- GaPdLi [Pnma, orthorhombic]: r2SCAN integrated solar absorptance A_sol of an optically flat surface 36 %, plasmonic FOM (−Re ε/Im ε) at 633 nm 0.78, power reflection coefficient at 633 nm 65 %, T_vis (daylight, 10 nm thick film) 37 %, ΔR between polarizations at 633 nm 7 points
- Au₃Rb₂ [Immm, orthorhombic]: r2SCAN integrated solar absorptance A_sol of an optically flat surface 57 %, plasmonic FOM (−Re ε/Im ε) at 555 nm 0.00, power reflection coefficient at 555 nm 36 %, T_vis (daylight, 10 nm thick film) 43 %, ΔR between polarizations at 555 nm 37 points
- Ti₂CF₂ MXene: r²SCAN+rVV10 integrated solar absorptance A_sol of an optically flat surface 46 %, plasmonic FOM (−Re ε/Im ε) at 633 nm 0.00, power reflection coefficient at 633 nm 48 %
- PdCa₃ [Cmcm, orthorhombic]: r2SCAN integrated solar absorptance A_sol of an optically flat surface 31 %, plasmonic FOM (−Re ε/Im ε) at 633 nm 1.43, power reflection coefficient at 633 nm 71 %, T_vis (daylight, 10 nm thick film) 56 %
- Cu₂SrSi [P6₃/mmc, hexagonal]: r2SCAN integrated solar absorptance A_sol of an optically flat surface 44 %, plasmonic FOM (−Re ε/Im ε) at 633 nm 0.21, power reflection coefficient at 633 nm 60 %, T_vis (10 nm film) 41 %
- Li2Pt [P6/mmm]: r2SCAN integrated solar absorptance A_sol of an optically flat surface 43 %, plasmonic FOM (−Re ε/Im ε) at 800 nm 0.28, power reflection coefficient at 800 nm 51 %, T_vis (daylight, 10 nm thick film) 29 %, ΔR between polarizations at 800 nm 45 points, intermediate-to-maximum principal plasma frequency ratio 0.45
- Ti₂CO [R-3m, rhombohedral]: r2SCAN integrated solar absorptance A_sol of an optically flat surface 39 %, plasmonic FOM (−Re ε/Im ε) at 450 nm 0.00, power reflection coefficient at 450 nm 29 %, ΔR between polarizations at 450 nm 17 points
- In₆Sr [P4/nbm, tetragonal]: r2SCAN integrated solar absorptance A_sol of an optically flat surface 32 %, plasmonic FOM (−Re ε/Im ε) at 633 nm 0.27, power reflection coefficient at 633 nm 68 %, T_vis (daylight, 10 nm thick film) 13 %, ΔR between polarizations at 633 nm 7 points, intermediate-to-maximum principal plasma frequency ratio 1
- GaAl2Ge3 [P2/m]: r2SCAN integrated solar absorptance A_sol of an optically flat surface 11 %, plasmonic FOM (−Re ε/Im ε) at 300 nm 4.41, power reflection coefficient at 300 nm 90 %, T_vis (daylight, 10 nm thick film) 6 %, ΔR between polarizations at 300 nm 6 points
- In₂Mg₂Ba [I4/mmm, tetragonal]: r2SCAN integrated solar absorptance A_sol of an optically flat surface 43 %, plasmonic FOM (−Re ε/Im ε) at 633 nm 0.34, power reflection coefficient at 633 nm 61 %, T_vis (daylight, 10 nm thick film) 30 %, ΔR between polarizations at 633 nm 3 points
- PtCaSi [P2₁3, cubic]: r2SCAN integrated solar absorptance A_sol of an optically flat surface 47 %, plasmonic FOM (−Re ε/Im ε) at 633 nm 0.00, power reflection coefficient at 633 nm 56 %, T_vis (daylight, 10 nm thick film) 25 %, ΔR between polarizations at 633 nm 0 points, intermediate-to-maximum principal plasma frequency ratio 1
- Al₆BaGe₂ [P4/mmm, tetragonal]: r2SCAN integrated solar absorptance A_sol of an optically flat surface 34 %, plasmonic FOM (−Re ε/Im ε) at 532 nm 0.04, power reflection coefficient at 532 nm 59 %, T_vis (daylight, 10 nm thick film) 13 %, ΔR between polarizations at 532 nm 14 points
- Ca2Pt2Cd [Immm]: r2SCAN integrated solar absorptance A_sol of an optically flat surface 45 %, plasmonic FOM (−Re ε/Im ε) at 633 nm 0.00, power reflection coefficient at 633 nm 43 %, T_vis (daylight, 10 nm thick film) 35 %, ΔR between polarizations at 633 nm 19 points, imaginary part of the interband dielectric function averaged over 800–2500 nm 16.6
- CaSn2 [Cmcm]: r2SCAN integrated solar absorptance A_sol of an optically flat surface 25 %, plasmonic FOM (−Re ε/Im ε) at 250 nm 0.67, power reflection coefficient at 250 nm 51 %, T_vis (daylight, 10 nm thick film) 35 %
- CaY2Te3 [P63/mmc]: r²SCAN+rVV10 integrated solar absorptance A_sol of an optically flat surface 61 %, plasmonic FOM (−Re ε/Im ε) at 633 nm 0.00, power reflection coefficient at 633 nm 20 %, T_vis (daylight, 200 nm thick film) 4 %, ΔR between polarizations at 633 nm 14 points
- Nb₇BaO₉ [P4/mmm, tetragonal]: r2SCAN integrated solar absorptance A_sol of an optically flat surface 53 %, T_vis (daylight, 200 nm thick film) 0.0 %, intermediate-to-maximum principal plasma frequency ratio 1